* bare Mo(110) versus amorphous Si3N4 with 4.3 NH2 and 4.3 NH per nm², initial uptake of MoO2Br2 after the inhibitor aniline (100 Pa; a layer with a one-molecule gap in each cell wherever it stays), precursor at 10 Pa: transition-state theory on rev-vdW-DF2//r²SCAN+rVV10 (no better than guessing on published processes) (remark: this method missed its lab check on sticking probabilities; first steps on ideal surfaces, not a film's selectivity; one patch of a glass that a learned potential made; the slab has a lower form; this approach missed its lab check on selectivity; uptake on Mo(110) may be too high) decadic logarithm of the uptake rate ratio r(Mo(110))/r(Si3N4) at 250 °C 0.0, decadic logarithm of the uptake rate ratio r(Mo(110))/r(Si3N4) at 400 °C 0.1, decadic logarithm of the uptake rate ratio r(Mo(110))/r(Si3N4) at 550 °C 0.3